| Formula | Case | Method | Remark | Standard Gibbs energy change (ΔG°, 25 °C) [kJ/mol] |
|---|---|---|---|---|
| aqueous conversion of [Bi(C10H12N2O8)(H2O)2]⁻ (dodecahedral, singlet, ligand bound by 2 amine N and 4 carboxyl O) to [Bi(C10H12N2O8)(H2O)]⁻ (capped trigonal prismatic, singlet, ligand bound by 2 amine N and 4 carboxyl O) | balanced by liquid water; ligand, in any protonation state: ethylenediaminetetraacetate | r2SCAN-D4/SMD//B3LYP-D4 with no outer waters | not checked against measurements | -6.2 |